First-principles data

When randomly placed Si vacancies in ScSi [Cmcm] (6.2 per 100 lattice sites, or 12% of the Si sites, begun with parallel moments, atoms at rest, averaged over directions, two spin channels in parallel) is calculated with LDA + Kubo-Greenwood on PBEsol geometries (remark: spin mixing could raise it; from only two cells; relaxed without spin), the residual resistivity ρ_0 is 119 μΩ cm and the concentration-normalised residual resistivity of the defects is 19 μΩ cm per % of sites.
When Ta randomly substituted for Al in tetragonal CuAl₂ [I4/mcm] (11.9 defects per 100 lattice sites, i.e. 18% of the Al sublattice, static lattice, directionally averaged) is calculated with PBEsol + Kubo-Greenwood, the residual resistivity ρ_0 is 117 μΩ cm and the concentration-normalised residual resistivity of the defects is 9.8 μΩ cm per % of sites.
We ran PBEsol + Kubo-Greenwood on a random distribution of interstitial nitrogen in cubic CoSi [P2₁3] (c = 3.1/100 per lattice site, FM starting guess, static ions, averaged over current directions, 1/ρ = 1/ρ_↑ + 1/ρ_↓) (remark: not checked against measurements; spin mixing could raise it; unreliable and perhaps mostly an artifact, as the method gives even the perfect crystal a sizable resistivity; the host has few or slow carriers, so it may be off severalfold) and found that its residual resistivity ρ_0 is 383 μΩ cm and its concentration-normalised residual resistivity of the defects is 120 μΩ cm per % of sites.
When V randomly substituted for Al in cubic RuAl [Pm3̄m] (2.8 defects per 100 lattice sites, i.e. 6% of the Al sublattice, static lattice, directionally averaged) is calculated with r2SCAN + Kubo-Greenwood on PBEsol geometries, the residual resistivity ρ_0 is 11.7 μΩ cm and the concentration-normalised residual resistivity of the defects is 4.1 μΩ cm per % of sites.
We ran r2SCAN + Kubo-Greenwood on PBEsol geometries on Sn randomly substituted for W in cubic W [Im3̄m] (mean over directions with stationary atoms, 3.0 defects for every 100 sites of the host lattice) (remark: spin-orbit coupling, which is left out, would probably raise it) and found that its residual resistivity ρ_0 is 32.0 μΩ cm and its concentration-normalised residual resistivity of the defects is 11 μΩ cm per % of sites.
When Mo randomly substituted for Ni in orthorhombic NiSi [Pnma] (12.0 defects per 100 lattice sites, i.e. 24% of the Ni sublattice, static lattice, directionally averaged) is calculated with LDA + Kubo-Greenwood on PBEsol geometries (remark: a cell changed shape, which a film might not allow), the residual resistivity ρ_0 is 206 μΩ cm and the concentration-normalised residual resistivity of the defects is 17 μΩ cm per % of sites.
When Ar randomly substituted for Si in orthorhombic TiSi₂ [Fddd] (6.2 defects per 100 lattice sites, i.e. 9% of the Si sublattice, static lattice, directionally averaged) is calculated with PBEsol + Kubo-Greenwood (remark: many defects may have changed form on relaxing), the residual resistivity ρ_0 is 141 μΩ cm and the concentration-normalised residual resistivity of the defects is 23 μΩ cm per % of sites.
When Zn randomly substituted for Al in cubic NiAl [Pm3̄m] (25.0 defects per 100 lattice sites, i.e. 50% of the Al sublattice, static lattice, directionally averaged) is calculated with LDA + Kubo-Greenwood on PBEsol geometries, the residual resistivity ρ_0 is 5.3 μΩ cm and the concentration-normalised residual resistivity of the defects is 0.21 μΩ cm per % of sites.
When amorphous Ni₃Al (a-Ni₃Al) (melt-quenched, ferromagnetic initial moments, static lattice, two-current model) is calculated with r2SCAN + Kubo-Greenwood on PBEsol geometries (remark: the same calculation in PBEsol missed its lab check on glasses; spin mixing could raise it; this functional tends to overestimate metals' moments; a learned potential made the glass), the residual resistivity is 73.3 μΩ cm.
When Cu randomly substituted for Ta in cubic Ta [Im3̄m] (mean over directions with stationary atoms, 12.0 defects for every 100 sites of the host lattice) is calculated with r2SCAN + Kubo-Greenwood on PBEsol geometries, the residual resistivity ρ_0 is 55.7 μΩ cm and the concentration-normalised residual resistivity of the defects is 4.6 μΩ cm per % of sites.